Simulation summary

LiVN2 (space group I-42d), neutral V-on-Li antisite, 40-atom cell, from the pure elements by DFT (LDA) (remark: doubtful: it includes the strain energy of another functional's geometry) → energy of formation 0.52 eV